Calculated properties

r²SCAN predicts that AgGaSe<sub>2</sub> (silver gallium selenide) (Pmn2<sub>1</sub>, No. 31) (remark: doubtful: it includes the strain energy of another functional's geometry) has a relative energy vs. I-42d ordering of 88.81 meV per atom.
PBEsol0 gives CdSnP2 (P-4m2) (remark: doubtful: it includes the strain energy of another functional's geometry) a relative energy vs. I-42d ordering of 26.00 meV per atom.
SevenNet-0 (machine-learned potential) predicts that HgSnAs<sub>2</sub> (mercury tin arsenide) (Pmm2, No. 25) has a relative energy vs. I-42d ordering of 1.492 meV per atom.
r²SCAN predicts that ordered Cd<sub>0.5</sub>Zn<sub>0.5</sub>Te (Aem2, No. 39) has a relative energy vs. I-42d ordering of 2.521 meV per atom.
HSE06 predicts that AgZnTe2 (Amm2) (remark: doubtful: it includes the strain energy of another functional's geometry) has a relative energy vs. I-42d ordering of -12.15 meV per atom.
BLYP gives NiGaSe<sub>2</sub> (nickel gallium selenide) (Pmm2, No. 25) (remark: doubtful: it includes the strain energy of another functional's geometry) a relative energy vs. I-42d ordering of 1.198 meV per atom.
AM05 predicts that AgAlSe<sub>2</sub> (silver aluminum selenide) (Amm2, No. 38) (remark: doubtful: it includes the strain energy of another functional's geometry) has a relative energy vs. I-42d ordering of 148.1 meV per atom.
LDA predicts that CdSnAs<sub>2</sub> (cadmium tin arsenide) (Pmn2<sub>1</sub>, No. 31) (remark: doubtful: it includes the strain energy of another functional's geometry) has a relative energy vs. I-42d ordering of 44.22 meV per atom.
PBEsol gives ordered GaAs<sub>0.5</sub>Sb<sub>0.5</sub> (Amm2, No. 38) a relative energy vs. I-42d ordering of 12.81 meV per atom.
r²SCAN gives CuAlSe<sub>2</sub> (copper aluminum selenide) (Pmm2, No. 25) a relative energy vs. I-42d ordering of 12.89 meV per atom.
r²SCAN0 gives ZnSnAs<sub>2</sub> (zinc tin arsenide) (Ama2, No. 40) (remark: doubtful: it includes the strain energy of another functional's geometry) a relative energy vs. I-42d ordering of 31.20 meV per atom.
SOGGA gives LiGaS<sub>2</sub> (lithium gallium sulfide) (P-4m2, No. 115) a relative energy vs. I-42d ordering of 18.64 meV per atom.
HSEsol gives CuAlS<sub>2</sub> (copper aluminum sulfide) (Pmn2<sub>1</sub>, No. 31) (remark: doubtful: it includes the strain energy of another functional's geometry) a relative energy vs. I-42d ordering of 108.1 meV per atom.
r²SCAN-L gives Hf2RuPdP2 (Pmm2) (remark: doubtful: it includes the strain energy of another functional's geometry) a relative energy vs. I-42d ordering of 3.140 meV per atom.
r²SCAN gives AgAlTe<sub>2</sub> (silver aluminum telluride) (Pmn2<sub>1</sub>, No. 31) a relative energy vs. I-42d ordering of 82.45 meV per atom.
PET-OMAD-S (machine-learned potential) predicts that CdGeP2 (Cm) has a relative energy vs. I-42d ordering of 137.2 meV per atom.
LDA gives AgAlS2 (Aem2) (remark: doubtful: it includes the strain energy of another functional's geometry) a relative energy vs. I-42d ordering of 65.80 meV per atom.
BEEF-vdW predicts that CuGeP<sub>2</sub> (Pmm2, No. 25) (remark: doubtful: it includes the strain energy of another functional's geometry) has a relative energy vs. I-42d ordering of -20.00 meV per atom.
LDA gives CdSiAs<sub>2</sub> (Cm, No. 8) (remark: doubtful: it includes the strain energy of another functional's geometry) a relative energy vs. I-42d ordering of 160.5 meV per atom.
MACE-MPA-0 (machine-learned potential) gives ordered In<sub>0.5</sub>Al<sub>0.5</sub>Bi (Pmn2<sub>1</sub>, No. 31) a relative energy vs. I-42d ordering of 4.699 meV per atom.
WC gives Ga<sub>2</sub>GeTe (Pmn2<sub>1</sub>, No. 31) (remark: doubtful: it includes the strain energy of another functional's geometry) a relative energy vs. I-42d ordering of 35.72 meV per atom.